DFT results

According to HSE06, Ta2SrO6 (Pbam, orthorhombic) has a ρ of 7.513 g/cm3, a mean nearest-neighbour distance of 1.988 Å, a cell length a of 5.792 Å, a b lattice parameter of 10.75 Å, a lattice parameter c of 3.874 Å and a mean nearest-neighbour (NN) distance of strontium for a coordination number of 10 of 2.789 Å.
At the r2SCAN level, InGaV2O8 (C2/m) shows a ρ of 4.578 g/cm3, a mean nearest-neighbour distance of 1.766 Å, a cell length a of 8.350 Å, a b lattice parameter of 5.658 Å, a lattice parameter c of 6.363 Å and a β (conventional cell) of 90.04 deg.